DFT results

Task: estimate the hybrid DFT (HSE06) result for Pt3Pd3Ge2Si (space group P-6, #174).
Answer: elastic stiffness c33 208.8 GPa, elastic stiffness c44 90.62 GPa and Poisson's ratio (Hill) 0.378

Q: What does MACE-MPA-0 (machine-learned potential) give for a neutral C interstitial in Fe6Co (space group R-3m, #166) (28-atom cell, Co-rich)?
A: The energy of formation is 1.15 eV.

Q: What does HSEsol give for a neutral vacancy on the Ti sublattice (site 3 of 3) in Ti5Sn2 (space group C2/m, #12) (28-atom cell)?
A: The DOS within ~0.4 eV of E_F is 0.671 states/eV per atom.

Task: estimate the DFT (r2SCAN) result for the (100) surface of La3Pd2Si2N3 (space group I4/mmm, #139) (3.9 Å film).
Answer: mean nearest-neighbor separation 2.100 Å, distance between the top and bottom atomic planes of the slab 2.795 Å and shortest nearest-neighbor distance 1.776 Å

Q: What does r2SCAN+SOC give for Zr on the Bi site in GeBi2Te4 (space group R-3m, #166) (1 in 8) (remark: doubtful: it includes the strain energy of another functional's geometry)?
A: The substitution energy is -2.02 eV.

Q: What does DFT-PBEsol give for the (100) surface of LuCu2Si2 (space group I4/mmm, #139) (5.8 Å film)?
A: The work function φ is 4.41 eV.

Q: What does WC give for Mo on the Ti site (site 1 of 2) in D024 TiPt3 (1 in 8) (remark: doubtful: it includes the strain energy of another functional's geometry)?
A: The substitution energy is 2.69 eV.

Q: What does DFT (r2SCAN) give for F on the O site (site 3 of 8) in NbTi3O8 (space group Cm, #8) (1 in 24)?
A: The unit-cell edge length a is 10.28 Å, the b lattice parameter is 3.861 Å, the lattice parameter c is 7.762 Å, the average distance from the dopant site to its 3 nearest neighbors is 2.105 Å and the volume change per atom is 0.790 %.